First-principles data

r2SCAN + SOC run on NaTl2PaTe4 [P2/m] finished: spin splitting of the valence band = 0.00 meV, valence-band spin-splitting coefficient α = 0.00 eV Å, SOC-induced conduction-band spin splitting = 0.00 meV, spin-splitting parameter α of the conduction band = 0.00 eV Å
r2SCAN + SOC run on Na2MgHfS4 [P2/m] finished: spin splitting of the valence band = 0.00 meV, valence-band spin-splitting coefficient α = 0.00 eV Å, SOC-induced conduction-band spin splitting = 0.00 meV, spin-splitting parameter α of the conduction band = 0.00 eV Å
r2SCAN + SOC run on Cs4As2O5 [Cm] finished: spin splitting of the valence band = 0.00 meV, SOC-induced conduction-band spin splitting = 0.00 meV
r2SCAN + SOC run on Na2BaMg(PO4)2 [P-3] finished: spin splitting of the valence band = 0.00 meV, valence-band spin-splitting coefficient α = 0.00 eV Å, SOC-induced conduction-band spin splitting = 0.00 meV, spin-splitting parameter α of the conduction band = 0.00 eV Å
r2SCAN + SOC run on Cs2BaHgF6 [Fm-3m] finished: spin splitting of the valence band = 0.00 meV, valence-band spin-splitting coefficient α = 0.00 eV Å, SOC-induced conduction-band spin splitting = 0.00 meV, spin-splitting parameter α of the conduction band = 0.00 eV Å
r2SCAN + SOC run on rhombohedral tricalcium silicate [R3m] finished: spin splitting of the valence band = 0.00 meV, SOC-induced conduction-band spin splitting = 0.00 meV
r2SCAN + SOC run on HgCdSeS [R3m] finished: spin splitting of the valence band = 4 meV, valence-band spin-splitting coefficient α = 0.09 eV Å, SOC-induced conduction-band spin splitting = 1 meV, spin-splitting parameter α of the conduction band = 0.52 eV Å
r2SCAN + SOC run on Cu2ZrTeSe2 [C2/m] finished: spin splitting of the valence band = 0.00 meV, valence-band spin-splitting coefficient α = 0.00 eV Å, SOC-induced conduction-band spin splitting = 0.00 meV, spin-splitting parameter α of the conduction band = 0.00 eV Å
r2SCAN + SOC run on AgCO2N3 [Pbcm] finished: spin splitting of the valence band = 0.00 meV, valence-band spin-splitting coefficient α = 0.00 eV Å, SOC-induced conduction-band spin splitting = 0.00 meV, spin-splitting parameter α of the conduction band = 0.00 eV Å
r2SCAN + SOC run on C2H6Br2SSe [P2_1/c] finished: spin splitting of the valence band = 0.00 meV, valence-band spin-splitting coefficient α = 0.00 eV Å, SOC-induced conduction-band spin splitting = 0.00 meV, spin-splitting parameter α of the conduction band = 0.00 eV Å
r2SCAN + SOC run on Rb2TaSBr5 [I4mm] finished: spin splitting of the valence band = 0.00 meV, SOC-induced conduction-band spin splitting = 0.00 meV
r2SCAN + SOC run on C7H5NOS [P-1] finished: spin splitting of the valence band = 0.00 meV, valence-band spin-splitting coefficient α = 0.00 eV Å, SOC-induced conduction-band spin splitting = 0.00 meV, spin-splitting parameter α of the conduction band = 0.00 eV Å